Calculated properties

formula, case, theory, remark, co-adsorption energy of both molecules before reaction (negative if bound) [eV]
a-SiO2 with Si-CH3 species at an areal density of 4.1 nm⁻², "etch step (*O)3Si(CH3) + HF(g) + NH3(g) → (*O)3SiF + CH4(g) + NH3(g) (HF replacing CH3, with NH3 as the proton's relay), at the Si that starts bonded to O at 1.61, O at 1.64, O at 1.66 and C at 1.84 Å, whose 1.84 Å bond breaks, 1.45 nm² cell", HSE06-D3(BJ)//r²SCAN+rVV10, not checked against measurements; one patch of a glass that a learned potential made; one site of one small amorphous model, -1.15